DFT results

Formula  Space group  System  Method  Remark  Initial-state O 1s binding-energy shift from the perfect crystal (one atom 3.0 Å from the defect's centre, the higher in value of 2 sorts there) [eV]  Initial-state O 1s binding-energy shift from the perfect crystal (one atom 3.1 Å from the defect's centre, the lower in value of 2 sorts there) [eV]  Initial-state O 1s binding-energy shift from the perfect crystal (one atom 3.1 Å from the defect's centre, the higher in value of 2 sorts there) [eV]  Initial-state O 1s binding-energy shift from the perfect crystal (one atom 3.2 Å from the defect's centre) [eV]  Initial-state O 1s binding-energy shift from the perfect crystal (one atom 3.8 Å from the defect's centre) [eV]  Initial-state O 1s binding-energy shift from the perfect crystal (one atom 3.9 Å from the defect's centre) [eV]
monoclinic HfO2  P21/c  Mg on Hf's site next to Sn on Hf's site, charge 0  r2SCAN  such values missed their lab check  0.54  0.00  2.35  -0.49  0.37  -0.31